Calculated properties

## gaseous CaF, name: calcium monofluoride
binary-encounter-Bethe (BEB) theory on G0W0 levels//ωB97X-D3(BJ) results
remark: this method missed its lab check
maximum total electron-impact ionization cross section: 5.48 Å²

## NbSi2 (space group P6222), free-standing 1.62 nm thick (10-10) film, 23 atomic layers, both faces Si-terminated and cut 0.66 Å above the next Si layer, 300 K, current along [1-210]
RPBE on rescaled r2SCAN geometries results
remark: not checked against measurements
width-normalised ballistic conductance for a chemical potential shift of -0.2 eV: 5.43 G₀/nm
width-normalised ballistic conductance for a chemical potential shift of -0.1 eV: 4.75 G₀/nm
width-normalised ballistic conductance for a chemical potential shift of +0.1 eV: 4.00 G₀/nm
width-normalised ballistic conductance for a chemical potential shift of +0.2 eV: 4.53 G₀/nm

## β-Si₃N₄, carbon interstitial defect (Cᵢ), defect charge -2, conc. 1E20 cm-3, w/o free-carrier scattering, directional avg.
r2SCAN + T-matrix and Boltzmann transport results
remark: this method missed its lab check on dopants that give free carriers; the defect's scattering is probably a little low; this method makes the pure crystal's conductivity far too high
lattice thermal conductivity at 300 K with defect scattering from force-constant changes only (defect mass neglected): 84.5 W/m-K

## bare Ni(111), ordered monolayer of the amine C18H39N (R-NH2 → RNH2*, R = octadecyl), 3.85 molecules per nm², 1 per cell
optB88-vdW on rev-vdW-DF2 geometries results
remark: not checked against measurements; noisy by about 0.05 eV
Φ_bare: 5.40 eV